Relaxed structures from a DFT study of the reaction O-SiH2(NEt2)* + N2H4 → O-SiH2(NHNH2)* + HNEt2 (co-reactant's ligand exchange; following O-H* + SiH2(NEt2)2 → O-SiH2(NEt2)* + HNEt2; the grafted Si is bonded to one O of the surface) on α-cristobalite SiO2(101) with 4.9 single silanols per nm²

They can include metastable forms, forms that only their symmetry keeps from distorting, and reference structures, such as a clean host or a free molecule. Many lattices were held, and may come from another functional. Learned potentials proposed many of the starting structures, and made any amorphous part.

A slab (4 C, 31 H, 3 N, 64 O and 33 Si atoms), relaxed in r2SCAN+rVV10 with the first 40 atoms held:
135
Lattice="12.8567 0 0 -2.0524 12.6918 0 0 0 27.5" pbc="T T F"
H 7.08 2.814 6
H 3.353 5.987 6
H -0.375 9.16 6
H 8.755 12.333 6
H 1.73 0.184 6.474
H 10.859 3.357 6.474
H 7.132 6.53 6.474
H 3.405 9.703 6.474
O 5.86 1.102 7.332
O 2.133 4.275 7.332
O 11.262 7.448 7.332
O 7.535 10.621 7.332
Si 6.589 2.542 7.355
Si 2.862 5.715 7.355
Si -0.866 8.888 7.355
Si 8.264 12.061 7.355
Si 2.254 0.294 7.843
O 9.266 0.518 7.774
Si 11.383 3.467 7.843
O 5.539 3.691 7.774
Si 7.656 6.64 7.843
O 1.812 6.864 7.774
Si 3.929 9.813 7.843
O 10.942 10.037 7.774
O 0 2.816 7.898
O 9.129 5.989 7.898
O 5.402 9.162 7.898
O 1.675 12.335 7.898
Si 5.232 0.017 8.345
O 2.383 1.84 8.29
Si 1.505 3.19 8.345
O 11.512 5.013 8.29
Si 10.634 6.363 8.345
O 7.785 8.186 8.29
Si 6.907 9.536 8.345
O 4.058 11.358 8.29
O 7.806 2.577 8.414
O 4.078 5.75 8.414
O 0.351 8.923 8.414
O 9.48 12.096 8.414
Si 5.38 4.893 8.845
Si 9.108 1.719 8.852
O 10.407 2.679 8.866
O 6.68 5.85 8.866
Si 1.651 8.066 8.855
O 2.955 9.019 8.866
Si 10.776 11.238 8.851
O -0.775 12.19 8.867
O 5.231 0.65 9.833
O 1.535 3.833 9.822
O 10.663 7.006 9.825
O 6.92 10.178 9.825
O 5.206 4.286 10.332
O 10.536 10.66 10.338
O 8.936 1.139 10.351
O 1.466 7.494 10.357
O 0.097 2.147 11.232
O 9.194 5.359 11.244
Si 4.584 0.415 11.298
Si 0.872 3.57 11.263
Si 9.995 6.769 11.267
O 5.458 8.568 11.288
Si 6.263 9.975 11.282
O 1.757 11.686 11.281
O -0.161 4.77 11.592
O 8.981 7.975 11.608
O 5.275 11.204 11.612
O 3.581 1.636 11.65
Si 9.427 1.36 11.879
Si 5.687 4.539 11.853
Si 1.944 7.695 11.893
Si 11.075 10.844 11.855
O -0.317 10.194 11.99
O 10.894 0.744 12.139
O 7.15 3.91 12.148
O 3.416 7.073 12.136
O 9.551 2.935 12.23
O 5.821 6.112 12.168
O -1.64 12.407 12.244
O 2.056 9.251 12.302
O 5.77 0.454 12.402
Si 12.45 1.098 12.369
O 2.022 3.598 12.395
Si 8.701 4.297 12.366
O 11.153 6.763 12.398
Si 4.962 7.468 12.372
O 7.445 9.98 12.388
Si 1.195 10.627 12.384
Si -0.378 5.895 12.737
Si 8.753 9.106 12.749
O 8.368 0.623 12.849
Si 3.362 2.774 12.791
O 4.643 3.784 12.828
O 0.895 6.887 12.833
O 10.042 10.079 12.842
Si 5.048 12.308 12.782
O -0.163 1.776 13.835
O 1.258 11.29 13.841
O 8.924 4.938 13.855
O 5.171 8.029 13.882
H 6.269 2.371 13.96
H 9.848 4.949 14.149
H 0.731 1.682 14.196
O -0.723 5.166 14.158
H 6.078 8.23 14.154
O 8.396 8.389 14.17
O 4.85 11.531 14.171
O 3.113 2.164 14.258
H -0.352 4.284 14.289
H 8.753 7.506 14.317
H 1.947 11.026 14.513
H 3.915 2.132 14.862
N 6.525 2.108 14.907
H 0.806 9.025 15
H 3.341 8.73 15.129
H 7.314 2.696 15.17
N 5.387 2.38 15.741
Si 4.501 11.208 15.722
H 1.336 7.526 15.767
C 1.324 8.614 15.869
N 2.882 10.599 15.932
H 5.348 3.357 16.027
C 2.755 9.118 15.966
H 5.474 10.186 16.168
H 4.603 12.44 16.537
H 5.491 1.816 16.579
H 0.968 11.117 16.62
H 2.159 12.388 16.715
H 0.738 8.857 16.759
H 3.22 8.715 16.878
C 2.012 11.316 16.885
C 2.259 10.977 18.348
H 2.077 9.919 18.55
H 3.291 11.201 18.636
H 1.591 11.556 18.991

A slab (4 C, 31 H, 3 N, 64 O and 33 Si atoms), relaxed in r2SCAN+rVV10 with the first 40 atoms held:
135
Lattice="12.8567 0 0 -2.0524 12.6918 0 0 0 27.5" pbc="T T F"
H 7.08 2.814 6
H 3.353 5.987 6
H -0.375 9.16 6
H 8.755 12.333 6
H 1.73 0.184 6.474
H 10.859 3.357 6.474
H 7.132 6.53 6.474
H 3.405 9.703 6.474
O 5.86 1.102 7.332
O 2.133 4.275 7.332
O 11.262 7.448 7.332
O 7.535 10.621 7.332
Si 6.589 2.542 7.355
Si 2.862 5.715 7.355
Si -0.866 8.888 7.355
Si 8.264 12.061 7.355
Si 2.254 0.294 7.843
O 9.266 0.518 7.774
Si 11.383 3.467 7.843
O 5.539 3.691 7.774
Si 7.656 6.64 7.843
O 1.812 6.864 7.774
Si 3.929 9.813 7.843
O 10.942 10.037 7.774
O 0 2.816 7.898
O 9.129 5.989 7.898
O 5.402 9.162 7.898
O 1.675 12.335 7.898
Si 5.232 0.017 8.345
O 2.383 1.84 8.29
Si 1.505 3.19 8.345
O 11.512 5.013 8.29
Si 10.634 6.363 8.345
O 7.785 8.186 8.29
Si 6.907 9.536 8.345
O 4.058 11.358 8.29
O 7.806 2.577 8.414
O 4.078 5.75 8.414
O 0.351 8.923 8.414
O 9.48 12.096 8.414
Si 5.377 4.889 8.849
Si 9.109 1.72 8.852
O 10.409 2.679 8.867
O 6.679 5.847 8.867
Si 1.653 8.066 8.858
O 2.955 9.022 8.864
Si 10.778 11.237 8.855
O -0.775 12.193 8.866
O 5.201 0.631 9.847
O 1.523 3.876 9.795
O 10.675 7.008 9.822
O 6.92 10.187 9.823
O 5.198 4.26 10.329
O 10.552 10.669 10.348
O 8.942 1.152 10.357
O 1.489 7.494 10.361
O 0.155 2.141 11.206
Si 0.863 3.598 11.228
O 9.2 5.357 11.221
Si 4.59 0.413 11.331
Si 10 6.766 11.259
O 5.465 8.549 11.256
Si 6.272 9.951 11.279
O 1.777 11.69 11.406
O -0.211 4.755 11.572
O 8.987 7.976 11.59
O 5.274 11.167 11.646
O 3.599 1.635 11.727
Si 5.697 4.516 11.848
Si 9.455 1.379 11.878
Si 1.951 7.698 11.904
Si 11.093 10.846 11.869
O -0.31 10.192 12.025
O 10.927 0.776 12.125
O 7.162 3.896 12.125
O 5.834 6.094 12.122
O 9.565 2.949 12.248
O 3.429 7.084 12.169
O 2.047 3.694 12.315
O 2.04 9.239 12.343
O -1.629 12.412 12.261
O 5.828 0.487 12.395
Si 12.486 1.116 12.357
Si 8.703 4.308 12.356
O 11.15 6.764 12.4
Si 4.99 7.449 12.352
O 7.448 9.96 12.388
Si 1.187 10.628 12.519
Si -0.388 5.882 12.725
Si 8.767 9.096 12.742
Si 3.338 2.843 12.782
O 0.899 6.852 12.814
O 10.039 10.085 12.845
Si 5.092 12.305 12.773
O 8.417 0.608 12.851
O 4.652 3.791 12.853
O -0.125 1.834 13.806
O 8.918 4.994 13.826
O 5.275 8 13.851
O 1.275 11.195 13.99
H 0.797 1.84 14.112
H 9.835 4.979 14.142
O -0.714 5.142 14.147
H 6.193 8.192 14.094
O 2.892 2.312 14.242
H -0.409 4.229 14.228
H 8.722 7.442 14.25
O 8.417 8.353 14.154
O 4.867 11.642 14.225
H 5.349 0.783 14.381
H 3.506 8.859 14.746
H 2.039 12.508 14.709
H 3.529 2.143 14.984
H 0.997 8.484 15.106
H 2.082 10.663 15.08
N 4.927 0.276 15.16
H 2.014 7.078 15.399
C 3.026 8.932 15.72
Si 4.279 11.455 15.748
C 1.773 8.08 15.761
N 2.749 10.387 15.927
N 4.499 1.296 16.094
H 5.233 10.391 16.194
H 3.769 8.601 16.449
H 5.323 1.568 16.628
H 3.867 0.858 16.759
H 1.361 7.977 16.768
H 4.482 12.438 16.864
H 0.999 10.18 17.069
C 1.98 10.65 17.176
H 1.803 11.725 17.231
C 2.679 10.179 18.438
H 2.796 9.094 18.453
H 3.668 10.631 18.542
H 2.084 10.461 19.31

A slab (4 C, 31 H, 3 N, 64 O and 33 Si atoms), relaxed in r2SCAN+rVV10 with the first 40 atoms held:
135
Lattice="12.8567 0 0 -2.0524 12.6918 0 0 0 27.5" pbc="T T F"
H 7.08 2.814 6
H 3.353 5.987 6
H -0.375 9.16 6
H 8.755 12.333 6
H 1.73 0.184 6.474
H 10.859 3.357 6.474
H 7.132 6.53 6.474
H 3.405 9.703 6.474
O 5.86 1.102 7.332
O 2.133 4.275 7.332
O 11.262 7.448 7.332
O 7.535 10.621 7.332
Si 6.589 2.542 7.355
Si 2.862 5.715 7.355
Si -0.866 8.888 7.355
Si 8.264 12.061 7.355
Si 2.254 0.294 7.843
O 9.266 0.518 7.774
Si 11.383 3.467 7.843
O 5.539 3.691 7.774
Si 7.656 6.64 7.843
O 1.812 6.864 7.774
Si 3.929 9.813 7.843
O 10.942 10.037 7.774
O 0 2.816 7.898
O 9.129 5.989 7.898
O 5.402 9.162 7.898
O 1.675 12.335 7.898
Si 5.232 0.017 8.345
O 2.383 1.84 8.29
Si 1.505 3.19 8.345
O 11.512 5.013 8.29
Si 10.634 6.363 8.345
O 7.785 8.186 8.29
Si 6.907 9.536 8.345
O 4.058 11.358 8.29
O 7.806 2.577 8.414
O 4.078 5.75 8.414
O 0.351 8.923 8.414
O 9.48 12.096 8.414
Si 5.376 4.887 8.85
Si 9.11 1.721 8.851
O 10.409 2.679 8.866
O 6.678 5.846 8.867
Si 1.653 8.066 8.858
O 2.954 9.023 8.864
Si 10.778 11.237 8.856
O -0.774 12.192 8.866
O 5.195 0.634 9.846
O 1.522 3.886 9.789
O 10.68 7.012 9.82
O 6.913 10.186 9.825
O 5.195 4.247 10.326
O 8.948 1.154 10.357
O 1.497 7.489 10.36
O 10.553 10.672 10.351
O 0.187 2.139 11.209
Si 0.876 3.605 11.228
O 9.198 5.361 11.211
Si 4.601 0.416 11.336
Si 10.001 6.768 11.255
O 5.466 8.552 11.269
Si 6.275 9.953 11.286
O 1.794 11.69 11.42
O -0.209 4.749 11.578
O 8.991 7.979 11.585
O 3.602 1.628 11.747
O 5.283 11.169 11.667
Si 5.701 4.503 11.843
Si 9.47 1.39 11.874
Si 1.955 7.693 11.904
Si 11.096 10.847 11.871
O -0.305 10.194 12.023
O 10.944 0.789 12.118
O 7.169 3.887 12.114
O 5.836 6.084 12.1
O 9.58 2.96 12.24
O 3.434 7.086 12.183
O 2.073 3.723 12.298
Si 8.706 4.311 12.347
O 2.041 9.236 12.337
O -1.624 12.411 12.269
O 5.846 0.499 12.387
Si 12.502 1.123 12.36
O 11.15 6.762 12.397
Si 5 7.439 12.356
O 7.458 9.962 12.388
Si 1.19 10.624 12.521
Si -0.388 5.88 12.727
Si 8.773 9.094 12.741
Si 3.339 2.847 12.789
O 0.899 6.85 12.811
O 10.047 10.08 12.848
Si 5.107 12.323 12.782
O 8.436 0.621 12.85
O 4.666 3.779 12.86
O -0.112 1.844 13.806
O 8.916 5.004 13.814
O 5.312 7.961 13.858
O 1.276 11.187 13.996
H 0.819 1.896 14.088
H 9.829 4.98 14.141
H 6.237 8.141 14.085
O 8.421 8.343 14.149
O 2.831 2.351 14.239
H -0.412 4.237 14.241
O -0.718 5.149 14.151
H 8.73 7.433 14.241
O 4.89 11.683 14.246
H 2.188 12.304 14.45
H 5.35 0.896 14.507
H 3.461 9.095 14.535
H 3.365 1.959 14.979
N 4.913 0.182 15.087
H 2.288 7.081 15.186
H 1.108 8.388 15.189
H 2.046 10.653 15.308
C 3.155 8.989 15.574
C 2.006 8.01 15.687
Si 4.259 11.561 15.765
N 4.081 0.865 16.047
N 2.796 10.375 16.018
H 4.036 8.66 16.124
H 3.299 0.246 16.249
H 5.263 10.563 16.257
H 1.758 7.762 16.722
H 4.626 0.972 16.903
H 4.359 12.537 16.911
H 1.277 9.861 17.38
C 2.221 10.412 17.398
H 1.983 11.453 17.626
H 3.369 8.802 18.302
C 3.152 9.86 18.462
H 4.099 10.402 18.488
H 2.674 9.958 19.439

A slab (4 C, 31 H, 3 N, 64 O and 33 Si atoms), relaxed in r2SCAN+rVV10 with the first 40 atoms held:
135
Lattice="12.8567 0 0 -2.0524 12.6918 0 0 0 27.5" pbc="T T F"
H 7.08 2.814 6
H 3.353 5.987 6
H -0.375 9.16 6
H 8.755 12.333 6
H 1.73 0.184 6.474
H 10.859 3.357 6.474
H 7.132 6.53 6.474
H 3.405 9.703 6.474
O 5.86 1.102 7.332
O 2.133 4.275 7.332
O 11.262 7.448 7.332
O 7.535 10.621 7.332
Si 6.589 2.542 7.355
Si 2.862 5.715 7.355
Si -0.866 8.888 7.355
Si 8.264 12.061 7.355
Si 2.254 0.294 7.843
O 9.266 0.518 7.774
Si 11.383 3.467 7.843
O 5.539 3.691 7.774
Si 7.656 6.64 7.843
O 1.812 6.864 7.774
Si 3.929 9.813 7.843
O 10.942 10.037 7.774
O 0 2.816 7.898
O 9.129 5.989 7.898
O 5.402 9.162 7.898
O 1.675 12.335 7.898
Si 5.232 0.017 8.345
O 2.383 1.84 8.29
Si 1.505 3.19 8.345
O 11.512 5.013 8.29
Si 10.634 6.363 8.345
O 7.785 8.186 8.29
Si 6.907 9.536 8.345
O 4.058 11.358 8.29
O 7.806 2.577 8.414
O 4.078 5.75 8.414
O 0.351 8.923 8.414
O 9.48 12.096 8.414
Si 9.111 1.721 8.853
O 10.41 2.68 8.866
Si 5.376 4.888 8.853
O 6.679 5.847 8.867
Si 1.652 8.065 8.855
O 2.953 9.024 8.867
Si 10.775 11.238 8.851
O -0.772 12.187 8.869
O 5.202 0.637 9.842
O 1.537 3.876 9.795
O 10.689 7.013 9.819
O 6.914 10.175 9.83
O 5.192 4.269 10.338
O 10.525 10.67 10.342
O 8.957 1.157 10.36
O 1.481 7.484 10.355
O 0.229 2.11 11.211
Si 0.909 3.579 11.241
O 9.22 5.338 11.195
Si 4.64 0.419 11.341
Si 10.016 6.747 11.253
O 5.484 8.537 11.29
Si 6.29 9.942 11.298
O 1.84 11.678 11.428
O -0.184 4.716 11.596
O 9 7.949 11.595
O 5.304 11.158 11.685
O 3.618 1.603 11.761
Si 9.491 1.383 11.876
Si 5.706 4.501 11.857
Si 1.956 7.661 11.894
O -0.308 10.163 11.942
Si 11.084 10.827 11.853
O 10.97 0.786 12.104
O 7.181 3.885 12.094
O 3.435 7.061 12.147
O 5.839 6.077 12.159
O 9.594 2.952 12.253
O 2.098 3.693 12.319
Si 8.716 4.301 12.339
O 2.04 9.211 12.335
O -1.609 12.379 12.274
O 5.889 0.502 12.372
Si 12.527 1.102 12.361
O 11.168 6.735 12.393
Si 4.99 7.433 12.372
O 7.481 9.942 12.392
Si 1.176 10.582 12.431
Si -0.375 5.852 12.736
Si 3.363 2.814 12.819
O 0.909 6.831 12.818
Si 8.786 9.063 12.752
O 10.069 10.046 12.848
Si 5.136 12.317 12.803
O 8.472 0.606 12.856
O 4.684 3.756 12.869
O -0.084 1.816 13.809
O 8.912 5.014 13.8
O 5.217 7.982 13.881
O 1.139 11.13 13.945
H 0.848 1.869 14.091
H 9.816 4.974 14.146
H 6.122 8.21 14.138
O -0.701 5.132 14.165
H 8.694 7.384 14.223
O 8.451 8.318 14.163
O 2.869 2.301 14.263
H -0.402 4.218 14.256
O 4.919 11.689 14.262
H 1.83 11.844 14.257
H 5.256 0.717 14.451
H 3.254 9.183 14.631
H 3.382 1.819 14.982
N 4.877 0.019 15.086
H 2.144 7.116 15.285
H 0.971 8.42 15.419
C 3.038 9.013 15.686
C 1.901 8.025 15.839
H 1.902 10.661 15.757
Si 4.193 11.62 15.768
N 4.062 0.737 16.029
H 3.965 8.655 16.131
H 5.153 10.561 16.234
H 3.283 0.144 16.305
N 2.742 10.363 16.262
H 4.607 0.951 16.868
H 1.726 7.74 16.879
H 4.387 12.575 16.93
C 2.411 10.341 17.72
H 1.501 9.748 17.85
H 2.175 11.37 18.003
H 3.758 8.766 18.37
H 4.437 10.396 18.49
C 3.525 9.808 18.597
H 3.203 9.857 19.639

A slab (4 C, 31 H, 3 N, 64 O and 33 Si atoms), relaxed in r2SCAN+rVV10 with the first 40 atoms held:
135
Lattice="12.8567 0 0 -2.0524 12.6918 0 0 0 27.5" pbc="T T F"
H 7.08 2.814 6
H 3.353 5.987 6
H -0.375 9.16 6
H 8.755 12.333 6
H 1.73 0.184 6.474
H 10.859 3.357 6.474
H 7.132 6.53 6.474
H 3.405 9.703 6.474
O 5.86 1.102 7.332
O 2.133 4.275 7.332
O 11.262 7.448 7.332
O 7.535 10.621 7.332
Si 6.589 2.542 7.355
Si 2.862 5.715 7.355
Si -0.866 8.888 7.355
Si 8.264 12.061 7.355
Si 2.254 0.294 7.843
O 9.266 0.518 7.774
Si 11.383 3.467 7.843
O 5.539 3.691 7.774
Si 7.656 6.64 7.843
O 1.812 6.864 7.774
Si 3.929 9.813 7.843
O 10.942 10.037 7.774
O 0 2.816 7.898
O 9.129 5.989 7.898
O 5.402 9.162 7.898
O 1.675 12.335 7.898
Si 5.232 0.017 8.345
O 2.383 1.84 8.29
Si 1.505 3.19 8.345
O 11.512 5.013 8.29
Si 10.634 6.363 8.345
O 7.785 8.186 8.29
Si 6.907 9.536 8.345
O 4.058 11.358 8.29
O 7.806 2.577 8.414
O 4.078 5.75 8.414
O 0.351 8.923 8.414
O 9.48 12.096 8.414
Si 9.107 1.719 8.848
Si 10.777 11.239 8.85
O 10.407 2.678 8.865
Si 5.376 4.889 8.851
O 6.679 5.845 8.869
Si 1.652 8.068 8.86
O 2.957 9.019 8.865
O -0.773 12.191 8.867
O 5.3 0.664 9.818
O 1.549 3.835 9.823
O 10.636 6.996 9.832
O 6.892 10.162 9.832
O 8.934 1.122 10.339
O 5.174 4.275 10.334
O 10.546 10.674 10.343
O 1.464 7.537 10.377
O 0.091 2.16 11.213
O 1.836 11.635 11.192
Si 4.63 0.38 11.251
Si 0.885 3.571 11.263
O 9.169 5.388 11.3
Si 9.994 6.785 11.297
Si 6.286 9.945 11.311
O 5.512 8.526 11.367
O 3.572 1.566 11.555
O -0.124 4.779 11.611
O 9.013 8.01 11.663
O 5.268 11.153 11.665
Si -1.751 10.873 11.849
Si 9.434 1.364 11.858
Si 5.659 4.464 11.864
Si 1.957 7.716 11.915
O -0.279 10.236 11.967
O 10.898 0.738 12.119
O 7.136 3.848 12.101
O 3.428 7.09 12.121
O 9.565 2.941 12.183
O -1.613 12.439 12.235
O 5.771 6.022 12.251
Si 1.233 10.661 12.349
O 5.772 0.441 12.397
Si 12.446 1.114 12.352
O 2.044 3.553 12.396
Si 8.67 4.271 12.361
O 11.179 6.763 12.396
Si 4.981 7.428 12.441
O 2.061 9.267 12.375
O 7.502 10.031 12.369
Si 3.353 2.658 12.728
O 8.373 0.634 12.832
O 4.624 3.666 12.834
Si -0.358 5.903 12.756
Si 8.799 9.162 12.789
Si 5.064 12.31 12.774
O 0.911 6.901 12.852
O 10.107 10.109 12.861
O 1.307 11.482 13.741
O -0.187 1.805 13.816
O 8.819 4.838 13.886
O 5.266 7.96 13.934
H 3.215 0.912 14.093
O 3.045 1.87 14.122
H 0.72 1.76 14.153
H 9.721 5.041 14.174
O -0.69 5.172 14.175
O 4.873 11.64 14.229
H -0.406 4.254 14.267
O 8.521 8.52 14.255
H 7.581 8.534 14.478
H 1.921 11.203 14.507
H 5.729 7.294 14.566
H 5.297 4.892 14.826
H 7.492 6.116 14.881
H 1.153 8.929 14.949
H 3.691 9.233 15.07
N 6.632 6.252 15.416
H 6.621 4.237 15.502
N 5.949 4.995 15.597
H 2.037 7.582 15.659
Si 4.243 11.873 15.713
C 1.765 8.63 15.803
H 5.903 0.595 15.916
C 3.03 9.465 15.91
N 2.785 10.929 15.883
H 6.894 6.584 16.339
H 0.829 10.964 16.633
H 1.148 8.691 16.703
H 5.278 11.447 16.685
H 1.681 12.493 16.705
H 3.577 9.186 16.823
C 1.798 11.417 16.869
C 2.162 11.152 18.323
H 2.246 10.083 18.53
H 3.113 11.623 18.588
H 1.391 11.558 18.982

A slab (4 C, 31 H, 3 N, 64 O and 33 Si atoms), relaxed in r2SCAN+rVV10 with the first 40 atoms held:
135
Lattice="12.8567 0 0 -2.0524 12.6918 0 0 0 27.5" pbc="T T F"
H 7.08 2.814 6
H 3.353 5.987 6
H -0.375 9.16 6
H 8.755 12.333 6
H 1.73 0.184 6.474
H 10.859 3.357 6.474
H 7.132 6.53 6.474
H 3.405 9.703 6.474
O 5.86 1.102 7.332
O 2.133 4.275 7.332
O 11.262 7.448 7.332
O 7.535 10.621 7.332
Si 6.589 2.542 7.355
Si 2.862 5.715 7.355
Si -0.866 8.888 7.355
Si 8.264 12.061 7.355
Si 2.254 0.294 7.843
O 9.266 0.518 7.774
Si 11.383 3.467 7.843
O 5.539 3.691 7.774
Si 7.656 6.64 7.843
O 1.812 6.864 7.774
Si 3.929 9.813 7.843
O 10.942 10.037 7.774
O 0 2.816 7.898
O 9.129 5.989 7.898
O 5.402 9.162 7.898
O 1.675 12.335 7.898
Si 5.232 0.017 8.345
O 2.383 1.84 8.29
Si 1.505 3.19 8.345
O 11.512 5.013 8.29
Si 10.634 6.363 8.345
O 7.785 8.186 8.29
Si 6.907 9.536 8.345
O 4.058 11.358 8.29
O 7.806 2.577 8.414
O 4.078 5.75 8.414
O 0.351 8.923 8.414
O 9.48 12.096 8.414
Si 10.779 11.24 8.85
Si 9.106 1.718 8.85
O 10.407 2.677 8.864
Si 5.376 4.891 8.851
O 6.68 5.846 8.868
Si 1.651 8.067 8.856
O 2.956 9.018 8.867
O -0.773 12.192 8.866
O 5.292 0.662 9.82
O 1.55 3.836 9.822
O 10.63 6.998 9.833
O 6.907 10.164 9.829
O 8.932 1.128 10.343
O 5.174 4.292 10.34
O 10.565 10.674 10.346
O 1.444 7.513 10.361
O 0.083 2.173 11.214
O 1.807 11.661 11.207
Si 4.628 0.393 11.258
Si 0.882 3.581 11.262
O 9.175 5.39 11.309
Si 9.993 6.791 11.3
O 5.491 8.538 11.338
Si 6.276 9.953 11.298
O 3.585 1.591 11.567
O -0.124 4.794 11.603
O 5.266 11.172 11.624
O 9.012 8.014 11.673
Si 9.425 1.366 11.868
Si 5.658 4.492 11.87
Si 1.952 7.7 11.89
Si -1.751 10.886 11.858
O -0.282 10.25 12.017
O 10.892 0.746 12.125
O 7.129 3.867 12.107
O 3.421 7.069 12.079
O 9.551 2.941 12.201
O -1.615 12.455 12.233
O 5.779 6.051 12.258
O 2.074 9.259 12.311
O 5.77 0.438 12.402
Si 12.44 1.127 12.355
O 2.037 3.565 12.398
Si 8.665 4.279 12.373
O 11.184 6.776 12.395
Si 4.962 7.446 12.419
O 7.478 10.023 12.376
Si 1.246 10.649 12.35
Si 3.355 2.687 12.735
O 8.367 0.624 12.838
O 4.616 3.705 12.84
Si -0.358 5.911 12.755
Si 8.789 9.172 12.791
Si 5.06 12.297 12.771
O 0.913 6.909 12.853
O 10.087 10.131 12.856
O -0.19 1.818 13.818
O 1.39 11.413 13.774
O 8.807 4.855 13.895
O 5.191 8.016 13.907
O 3.047 1.914 14.137
H 3.283 0.974 14.157
H 0.716 1.771 14.156
H 9.708 5.048 14.191
O -0.692 5.176 14.171
O 4.863 11.591 14.193
H -0.405 4.26 14.266
O 8.527 8.538 14.265
H 7.603 8.606 14.532
H 2.044 11.088 14.454
H 5.698 7.399 14.552
H 2.926 8.837 14.702
H 5.236 5.066 14.836
H 7.476 6.22 14.855
N 6.629 6.376 15.404
H 6.56 4.363 15.462
N 5.914 5.138 15.589
H 1.508 9.026 15.723
C 2.602 9.114 15.709
Si 4.553 11.117 15.717
N 2.927 10.546 15.906
H 5.544 10.071 16.043
H 6.918 6.692 16.324
H 2.92 7.113 16.426
H 0.994 11.16 16.413
H 4.315 8.166 16.634
H 4.685 12.289 16.61
C 3.225 8.13 16.69
H 2.249 12.358 16.681
C 2.015 11.293 16.793
H 2.927 8.317 17.722
C 2.064 10.92 18.268
H 1.692 9.909 18.442
H 3.085 10.982 18.654
H 1.439 11.607 18.845

A slab (4 C, 31 H, 3 N, 64 O and 33 Si atoms), relaxed in r2SCAN+rVV10 with the first 40 atoms held:
135
Lattice="12.8567 0 0 -2.0524 12.6918 0 0 0 27.5" pbc="T T F"
H 7.08 2.814 6
H 3.353 5.987 6
H -0.375 9.16 6
H 8.755 12.333 6
H 1.73 0.184 6.474
H 10.859 3.357 6.474
H 7.132 6.53 6.474
H 3.405 9.703 6.474
O 5.86 1.102 7.332
O 2.133 4.275 7.332
O 11.262 7.448 7.332
O 7.535 10.621 7.332
Si 6.589 2.542 7.355
Si 2.862 5.715 7.355
Si -0.866 8.888 7.355
Si 8.264 12.061 7.355
Si 2.254 0.294 7.843
O 9.266 0.518 7.774
Si 11.383 3.467 7.843
O 5.539 3.691 7.774
Si 7.656 6.64 7.843
O 1.812 6.864 7.774
Si 3.929 9.813 7.843
O 10.942 10.037 7.774
O 0 2.816 7.898
O 9.129 5.989 7.898
O 5.402 9.162 7.898
O 1.675 12.335 7.898
Si 5.232 0.017 8.345
O 2.383 1.84 8.29
Si 1.505 3.19 8.345
O 11.512 5.013 8.29
Si 10.634 6.363 8.345
O 7.785 8.186 8.29
Si 6.907 9.536 8.345
O 4.058 11.358 8.29
O 7.806 2.577 8.414
O 4.078 5.75 8.414
O 0.351 8.923 8.414
O 9.48 12.096 8.414
Si 10.777 11.24 8.845
Si 9.107 1.722 8.852
O 10.41 2.675 8.865
Si 5.376 4.89 8.859
O 6.681 5.845 8.866
Si 1.645 8.067 8.858
O 2.959 9.011 8.867
O -0.772 12.19 8.868
O 5.303 0.658 9.819
O 1.548 3.831 9.824
O 10.698 7 9.82
O 6.902 10.112 9.865
O 10.528 10.673 10.334
O 8.932 1.157 10.357
O 5.178 4.31 10.357
O 1.385 7.542 10.363
Si 4.636 0.338 11.246
O 0.116 2.122 11.205
O 9.206 5.318 11.183
Si 10.017 6.721 11.245
O 1.865 11.581 11.16
Si 0.897 3.542 11.264
O 5.524 8.461 11.407
Si 6.315 9.865 11.355
O 3.564 1.504 11.569
O -0.129 4.732 11.625
O 9.006 7.933 11.572
O 5.326 11.088 11.739
Si 11.099 10.851 11.836
Si 9.428 1.377 11.883
Si 5.645 4.477 11.902
Si 1.912 7.682 11.89
O -0.283 10.217 11.923
O 3.37 7.013 11.973
O 10.895 0.751 12.128
O 7.143 3.899 12.108
O 9.545 2.942 12.273
Si 8.68 4.305 12.34
Si 1.228 10.628 12.32
O -1.635 12.407 12.258
O 5.784 0.384 12.386
Si 12.451 1.099 12.356
O 2.06 3.524 12.39
O 5.715 6.019 12.354
O 11.156 6.707 12.391
O 2.039 9.226 12.382
Si 4.867 7.401 12.461
O 7.515 9.881 12.452
Si 3.36 2.617 12.73
O 8.379 0.613 12.845
O 4.64 3.6 12.83
Si -0.373 5.86 12.761
Si 8.859 9.031 12.75
O 10.104 10.055 12.831
Si 5.079 12.278 12.799
O 0.882 6.873 12.852
O 1.263 11.488 13.69
O -0.169 1.8 13.814
O 8.891 5.046 13.787
O 4.801 7.948 13.955
H 3.155 0.861 14.059
H 0.746 1.771 14.132
O 3.024 1.825 14.119
H 9.797 5.011 14.129
H 8.698 7.289 14.132
O -0.717 5.134 14.181
O 8.755 8.255 14.182
H -0.418 4.221 14.28
O 4.862 11.668 14.283
H 5.467 8.507 14.497
H 1.867 11.278 14.484
H 1.02 9.108 15.064
H 3.536 9.369 15.212
H 7.336 8.97 15.314
N 6.383 9.117 15.646
H 5.811 0.795 15.735
Si 4.141 12.059 15.695
H 1.855 7.803 15.903
H 6.263 10.091 15.903
N 2.676 11.14 15.898
C 1.6 8.864 15.958
C 2.884 9.673 16.034
H 5.68 7.441 16.438
H 3.64 0.095 16.57
H 0.7 11.274 16.582
N 6.078 8.306 16.794
H 0.959 9.008 16.832
C 1.672 11.722 16.815
H 5.134 11.739 16.753
H 3.42 9.444 16.965
H 6.933 8.064 17.287
C 1.988 11.554 18.294
H 2.04 10.5 18.578
H 2.943 12.018 18.553
H 1.211 12.024 18.899
